Simulation summary

pyrite-type NiS2 (Pa-3) / LAK / average DOS within approximately ±0.4 eV of the Fermi level 0.770 states/eV per atom
Au5Pd3Sn8 (P-3m1) / PBEsol / average DOS within approximately ±0.4 eV of the Fermi level 0.378 states/eV per atom
Ge8Si7C (Cm), at 2 GPa / GFN1-xTB (tight binding) / average DOS within approximately ±0.4 eV of the Fermi level 0.091 states/eV per atom
HfTiNbN3 (I4mm) / PBE / average DOS within approximately ±0.4 eV of the Fermi level 0.405 states/eV per atom
Ga3N2P (P3m1), -2% biaxial strain in the (0001) plane / PBEsol / average DOS within approximately ±0.4 eV of the Fermi level 0.077 states/eV per atom / strain energy per atom 10.35 meV/atom / ⟨σ∥⟩ (tension positive) -5.633 GPa
V2TaTiC4 (P2/c), -0.75% biaxial strain in the (100) plane / PBE / average DOS within approximately ±0.4 eV of the Fermi level 0.416 states/eV per atom / strain energy per atom 2.129 meV/atom / ⟨σ∥⟩ (tension positive) -4.677 GPa
TiMo2VTe8 (Pm), -2.4% biaxial strain in the (001) plane / vdW-DF-cx / average DOS within approximately ±0.4 eV of the Fermi level 0.517 states/eV per atom
Hf5NbN6 (P-3m1) / PBE / average DOS within approximately ±0.4 eV of the Fermi level 0.325 states/eV per atom